Sc2SeS2 (space group C2/m)
functional: HSE06
theoretical band-gap energy: 1.42 eV

Tl2HfS3 (space group P21/m)
functional: HSE06
theoretical band-gap energy: 1.40 eV

ScCa2P2I (space group No. 164)
functional: r²SCAN
theoretical band-gap energy: 0.79 eV

zinc-blende beryllium selenide (space group No. 216)
functional: r2SCAN+rVV10
theoretical band-gap energy: 3.05 eV
experiment: band gap 4.2 eV

ThZrIr2Sb2 (thorium zirconium iridium antimonide) (space group No. 160)
functional: r2SCAN+D4
theoretical band-gap energy: 0.87 eV

KAlTe2 (space group C2/c)
functional: r2SCAN+rVV10
theoretical band-gap energy: 2.48 eV

LiLuO2 (lithium lutetium oxide) (space group No. 141)
functional: rev-vdW-DF2
theoretical band-gap energy: 4.08 eV

Ba2Lu4Rh11 (space group P-3m1)
functional: GGA-PBE
theoretical band-gap energy: 0.00 eV

LiErS2 (lithium erbium sulfide) (space group No. 166)
functional: HSE06
remark: 4f levels left out
theoretical band-gap energy: 2.92 eV

LiGa2Te4 (lithium gallium telluride) (space group No. 164)
functional: r²SCAN
theoretical band-gap energy: 0.00 eV

Ca3BN3 (space group No. 123)
functional: HSE06
theoretical band-gap energy: 1.33 eV

BiSnI (bismuth tin iodide) (space group No. 156), non-spin-polarized
functional: r2SCAN+rVV10
theoretical band-gap energy: 0.00 eV